DFT results

Calculations on BaSrMgTeO6 (F-43m, cubic) with r²SCAN yield an electrons per atom (filled shells, O 2p) of 5.3 and a band centre from the valence band top (filled shells, O 2p) of -2.05 eV.

With r²SCAN, we obtain for Ca2Co5C4 (Fmmm) an electrons per atom (filled shells, Co 3d) of 7.7, a band centre from the Fermi level (filled shells, Co 3d) of -2.71 eV, an electrons per atom (filled shells, C 2p) of 3.5 and a band centre from the Fermi level (filled shells, C 2p) of -5.15 eV.